DFT results

ωB97X-D3(BJ) run on gaseous CoCl2(tmeda)⁻, triplet, anion of: dichloro(tetramethylethylenediamine)cobalt finished: zero-point energy = 6.209 eV
RPBE//r2SCAN+rVV10 run on low-quartz SiO2 (0001) surface capped with F at 9.7 atoms per nm², etch step (*O)SiF3 + HF(g) + H2O(g) → *OH + H2O(g) + SiF4(g) (HF breaking the last Si-O back bond, with H2O as the proton's relay; once the site has reacted with 1 HF), supercell cross-section 1.44 nm² (remark: r2SCAN+rVV10 missed its lab check on barriers; a higher saddle may lie on the way; the saddle covers only a later part of the step) finished: activation barrier (from the adsorbed state) = 1.69 eV, transition-state energy (relative to the separated reactants) = 1.42 eV, overall barrier (largest rise from any state to a later one, desorption included) = 1.69 eV
rev-vdW-DF2 run on pristine Ge(100) in the p(2×2) asymmetric-dimer structure, band of the Hf-Cl stretch of Cl bonded to Hf (2 modes per cell) at the reacting site after the step HfCl4 → HfCl3* + Cl*, supercell cross-section 1.3 nm² (remark: the product may have lower forms) finished: harmonic wavenumber (intensity-weighted mean) = 366 cm-1
rev-vdW-DF2 run on Al(CH3)(ads) on Ru(10-11), cell cross-section 0.93 nm^2 (remark: at best metastable in rev-vdW-DF2; a forced packing, past saturation) finished: work function (11.9 per nm²) = 3.95 eV, mean Bader charge per adsorbate (11.9 per nm²) = 1.08 e, work function (13.0 per nm²) = 3.87 eV, mean Bader charge per adsorbate (13.0 per nm²) = 1.07 e
DFT-r2SCAN run on InGaZnO4 quenched into the amorphous state at 270 K ps⁻¹, Ga atom (bonded to 5 O at 1.85 to 2.03 Å) (the higher in coupling of 2 such), no defects, quench #3 (remark: such values missed their lab check; a learned potential made the glass; the sign means little, as η is near 1) finished: quadrupole coupling C_Q of ⁷¹Ga = 11.6 MHz, field-gradient asymmetry η = 1
PBEsol on HSE06 geometries run on elemental silicon, C–Zn defect pair (C_i–Zn_Si), charge -1, spin 1/2, about C2v symmetry, nucleus: Si with 1 Zn at 2.29 Å and 3 Si at 2.32 to 2.33 Å, 3.5 Å from the atom with the most spin, mean of 2 alike (remark: a lower, rearranged state exists; the isotropic part lacks core polarization) finished: isotropic ²⁹Si hyperfine coupling a = -58.9 MHz, axial ²⁹Si hyperfine coupling b (A∥ = a + 2b) = -4.61 MHz
optB88-vdW//rev-vdW-DF2 run on CHF3/Rh(111) (remark: the same calculation in rev-vdW-DF2 missed its lab check) finished: adsorption energy (negative if bound) = -0.25 eV, formation energy (against HF(g), CH4(g) and H2(g)) = 1.73 eV
scalar-relativistic LDA run on pair of neutral In and Lu atoms in vacuum, spin treatment: unrestricted, state: lowest found (remark: unlike r2SCAN's) finished: net number of unpaired spins (1.4 Å apart) = 2